With r2SCAN+rVV10, we obtain for NH2 adsorbed on Si(111)-(1×1)-Cl with monolayer Cl termination of the top Si atoms (molecular adsorption, coverage 0.87 nm⁻²) (remark: not checked against measurements; distant slab atoms move, so it may depend on the cell's size; at best metastable, as a reacted form is lower in r2SCAN+rVV10) an electronic adsorption energy ΔE_ads, exothermic negative of -1.21 eV.
Calculations on an isolated Ge⁰–Sr⁰ atom pair (lowest electronic state found, head-on collision, vs. center-of-mass energy) with scalar-relativistic r2SCAN (remark: not checked against measurements) yield a classical turning point at 1000 eV of 0.613 Å and a classical turning point at 3000 eV of 0.4297 Å.
Calculations on the Cu_Ru defect in Ru (P6_3/mmc) with RPBE on r2SCAN geometries (remark: not checked against measurements) yield an impurity formation energy of Cu with μ_Cu = E_bulk(Cu) of 0.89 eV.
With RPBE//rev-vdW-DF2, we obtain for the reaction Ni(CH2CHCH2)(CH2CHCH)* → Ni(CH2CHCH2)* + CH2CHCH* on Al/Ni-terminated NiAl(110) (remark: the saddle has no imaginary mode on a rigid slab) an activation energy (Ea) relative to the adsorbed reactant state of 0.69 eV.
Calculations on the etch step CF4(g) → CF2 (on 1 N) + 2 F (each on 1 Si) (CF4 breaking its C-F bond) on Si3N4(0001) (β phase, bare surface) (in-plane supercell area: 1.50 nm2) with rev-vdW-DF2//r2SCAN+rVV10 (remark: not checked against measurements; the surface is metastable, as it has a lower form) yield an adsorption energy before reaction (negative if bound) of -0.23 eV and a reaction energy relative to the separated reactants of -4.71 eV.
With r2SCAN+rVV10//rev-vdW-DF2, we obtain for the surface reaction SiH3SiH2SiH2_ads → SiH3SiH2_ads + SiH2_ads at the Co/Si-terminated (100) surface of CoSi (remark: not checked against measurements; an adsorbate has partly split; the slab's lower magnetic state isn't used) a reaction energy relative to isolated adsorbed species, without coadsorbate interactions of -0.03 eV.
Calculations on HfO2 (P2_1/c) (shear along [010] on (101) with the remaining stresses relaxed, baddeleyite cell with a < b < c and β = 100°) with HSE06 on r2SCAN geometries (remark: on a coarse k-mesh that may miss the band edges) yield a bandgap at the r2SCAN peak stress of 6.16 eV.
With r²SCAN, we obtain for the H_i–S_O center in α-quartz SiO2 (charge +1, C1 symmetry, local vibrational mode: the 2nd highest of 2, a bend or wag of H across its bond to S, in a phonon gap) (remark: may lie within the host's longitudinal optical band) a kinetic energy distribution (KED) fraction for the H atom in the defect of 0.76, a fraction of the mode's kinetic energy on one S atom 1.36 Å from the defect H atom of 0.03 and a vibration angle of the defect's H atom with respect to the c-axis of 52 degrees.